Calculated properties

| Compound | Space group | Case | Functional | Remark | Result |
|---|---|---|---|---|---|
| zinc monoxide | P3m1, trigonal | neutral O vacancy (V_{O}) (site 1 of 6), 36-atom supercell, O-rich conditions | r2SCAN+D3(BJ)-ATM | - | defect formation energy 4.15 eV |
| RuPt | C2/m | Pd substituting for Pt, 1 in 18 | HSE | - | density of states within about 0.4 eV of the Fermi level 0.740 states/eV per atom |
| KCd2F5 | Immm | (100) surface, 5.2 Å film | HSE | - | computed band gap 4.81 eV |
| magnesium boronitride | P4/mmm, tetragonal | Ag atom occupying a Mg lattice site (Ag_{Mg}) (4-fold site), substitution level 1/24 | r²SCAN | - | lattice constant a 3.090 Å; lattice constant c 7.881 Å; mean distance from the doped site to its 4 nearest neighbours 2.244 Å; change in volume per atom 0.803 % |
| GeSe2Sn | P21/m, monoclinic | 2D form, layer count 1 | r²SCAN | doubtful: it includes the strain energy of another functional's geometry | energy of formation -0.25 eV/atom |
| AlAs7Ga7Sb | R3m, rhombohedral | neutral Sb on the Ga site (Sb_{Ga}) (site 3 of 7), calculated in a cell of 48 atoms | LDA | - | computed gap between filled and empty levels 0.000 eV |
| Ti3W | Cmcm, orthorhombic | - | TM | doubtful: it includes the strain energy of another functional's geometry | energy of formation 0.06 eV/atom |
| Y3RuGa3Ge2 | P-62m | (10-10) surface, 17.9 Å film | GGA-PBEsol | - | surface energy 1.34 J/m2 |